Simulation summary

compound & symmetry & case & theory & remark & result \\
\hline
Pt2Mo-type VNi2 & Immm & (001) surface, 7.5 Å film & PET-OMAD-S (machine-learned potential) & - & surface energy 2.74 J/m2 \\
InAlO$_3$ (indium aluminum oxide) & #9 & - & DFT-PBE & - & shortest distance between two atoms 1.762 Å \\
NaLiNb$_2$O$_6$ (sodium lithium niobium oxide) & #146 & neutral lithium antisite on the niobium site (site 2 of 2), pure-element reservoirs, 40-atom supercell & DFT-PBEsol & doubtful: it includes the strain energy of another functional's geometry & formation energy 12.24 eV \\
GeSi3H & - & sheet, with Br for the outermost H & DFT-PBEsol & - & mean distance to the nearest neighbour 2.322 Å; height between the outermost atoms 14.99 Å; distance from a replaced site to the nearest atom of the rest of the film 2.224 Å \\
manganese disulfide (MnS$_2$) & #205 & (001) surface plane, 5.4 Å thick & DFT-r2SCAN & - & magnetic moment 1.00 μB/atom \\
Nb$_2$Br$_3$Cl$_5$ & #1 & - & r2SCAN+D3(BJ)-ATM & - & electron effective mass 2.33 m_e \\
BaSrBiSb$_5$ (barium strontium bismuth antimonide) & #123 & - & DFT-r2SCAN & - & computed band gap 0.00 eV \\
zinc-blende aluminum antimonide & - & (110) surface plane, 8.7 Å thick & DFT-PBEsol & - & surface energy 0.62 J/m2 \\
In$_3$GaO$_6$ (indium gallium oxide) & #146 & phosphorus incorporated on the oxygen sublattice (site 1 of 2), doped with 8.33% phosphorus & DFT-PBEsol & - & net spin moment of the cell 0.982 μB; largest spin moment on one atom 0.332 μB \\
Ni$_2$GeNb & #59 & - & DFT-PBE & - & volume 13.6 Å³/atom \\
1T-platinum diselenide & - & atomically thin sheet, 2 monolayers & PBE+D3(BJ) & - & mean distance to the nearest neighbour 2.518 Å; height between the outermost atoms 7.607 Å; mean spacing of the layers 4.978 Å \\
Hg$_5$Se$_4$Te & #119 & (100) surface plane, 6.6 Å thick & DFT-r2SCAN & - & computed smallest direct gap 0.775 eV \\
BaFe$_2$TiO$_6$ (barium iron titanium oxide) & #146 & niobium incorporated on the titanium sublattice, 1 of 4 replaced & DFT-PBE & - & net spin moment of the cell 0.998 μB; largest spin moment on one atom 3.690 μB \\
GeSi$_4$C & #156 & neutral fluorine in an interstitial position, pure-element reservoirs, 24-atom supercell & DFT-r2SCAN & - & formation energy -2.97 eV \\
Cs$_3$BrI$_2$ & #65 & - & PBE+D3(BJ) & - & computed widest gap near the Fermi level 3.977 eV; computed gap between filled and empty levels 3.977 eV \\
intermetallic NiPd & #164 & copper incorporated on the palladium sublattice (next to 3 Ni and 9 Pd), doped with 16.7% copper & LDA (VWN) & - & density of states within about 0.4 eV of the Fermi level 1.486 states/eV per atom; spin polarisation near the Fermi level -46.79 %; net spin moment of the cell 4.622 μB; largest spin moment on one atom 0.753 μB \\
HfSn$_2$S$_6$ (hafnium tin sulfide) & - & atomically thin sheet & LAK & - & ionization potential 7.15 eV \\
HfMoN$_2$ (hafnium molybdenum nitride) & #143 & - & DFT-r2SCAN & - & lattice constant a 5.233 Å; lattice constant c 5.820 Å \\
MgCdHgO3 & Cm & - & SevenNet-0+D3(BJ) (machine-learned potential) & - & volume 15.3 Å³/atom \\
Bi₂Sb₂SeSTe₄ & Cm & - & LAK & doubtful: it includes the strain energy of another functional's geometry & formation energy -0.15 eV/atom \\
Cd$_2$PCl & #156 & (11-20) surface plane, 8.6 Å thick & DFT-r2SCAN & doubtful: it includes the strain energy of another functional's geometry & surface energy 0.24 J/m2 \\
CaSrF$_4$ (calcium strontium fluoride) & #166 & (11-20) surface plane, 5.9 Å thick & HSE06@PBE & - & computed band gap 7.29 eV \\
pyrite-type palladium diarsenide & - & - & DFT-PBE & - & density of states within about 0.4 eV of the Fermi level 0.287 states/eV per atom \\
FeB-type thorium monosilicide & - & scandium incorporated on the thorium sublattice, 1 of 16 replaced & DFT-PBEsol & - & density of states within about 0.4 eV of the Fermi level 0.762 states/eV per atom \\
InGa$_3$AlAs$_5$ (indium gallium aluminum arsenide) & #8 & (010) surface plane, 4.1 Å thick & DFT-PBE & - & ionization potential 5.30 eV \\
RuCoAl2 & P4/mmm & (110) surface, 8.2 Å film & LDA (VWN) & - & density of states within about 0.2 eV of the Fermi level 0.899 states/eV per atom \\
Cd$_6$S$_3$Te$_2$Se & #157 & arsenic incorporated on the sulfur sublattice, 1 of 9 replaced & PW91 & - & computed widest gap near the Fermi level 0.453 eV; computed gap between filled and empty levels 0.000 eV \\
intermetallic RuCoAl$_4$ & #166 & (11-20) surface plane, 4.0 Å thick & DFT-PBEsol & - & density of states within about 0.2 eV of the Fermi level 0.554 states/eV per atom \\
CuAu-ordered Ga$_2$AsP & - & - & GFN1-xTB (tight binding) & - & energy of mixing from GaP and GaAs in the F-43m structure -20.49 meV/atom \\
zirconium silicate (ZrSiO$_4$) & - & slab model of the (001) surface, film thickness ~8 Å & DFT-PBEsol & - & lattice constant a 4.740 Å; mean distance to the nearest neighbour 1.737 Å; height between the outermost atoms 6.924 Å \\
LaSbTe & - & slab model of the (100) surface, roughly 9 angstroms thick, using the ordered phase's crystallographic axes, outermost tellurium atoms replaced by phosphorus & DFT-r2SCAN & - & density of states within about 0.2 eV of the Fermi level 0.591 states/eV per atom \\
intermetallic Cu$_3$Sn & #194 & (0001) surface plane, 6.4 Å thick & DFT-r2SCAN & - & work function 4.64 eV \\